Simulation summary

Task: estimate the r²SCAN+rVV10 result for MeNH2 adsorbed on hydroxylated anatase TiO2(001), with 4.7 terminal OH per nm² (molecular adsorption, coverage 0.78 nm⁻²) (remark: the real surface's reconstruction is left out; at best metastable, as a reacted form is lower in r2SCAN+rVV10).
Answer: shortest N-Ti bond length between adsorbate and surface 2.24 angstrom, largest C-N bond length change, adsorbed minus free molecule 0.010 angstrom, largest C-H bond length change, adsorbed minus free molecule -0.008 angstrom and largest N-H bond length change, adsorbed minus free molecule 0.004 angstrom

Task: estimate the rev-vdW-DF2 result for NH3 on the silicon-terminated (021) surface of C49-phase TiSi2 (lattice parameters a < c < b).
Answer: minimum adsorbate–surface N–Ti distance 2.32 angstrom and d(N–H) in the adsorbate 1.03 angstrom

Task: estimate the RPBE result for NH2 on the clean Ti-terminated TiN(111) surface (molecular adsorption, coverage 1.08 nm⁻²) (remark: the slab's magnetism is unchecked).
Answer: shortest N-Ti bond length between adsorbate and surface 2.18 angstrom

Task: estimate the rev-vdW-DF2 result for SiH(NMe2)3 adsorbed on bare Ti(0001) (molecular adsorption, coverage 0.84 nm⁻²) (remark: the program warned about an electronic state; at best metastable, as a reacted form is lower in r2SCAN+rVV10).
Answer: shortest N-Ti bond length between adsorbate and surface 2.27 angstrom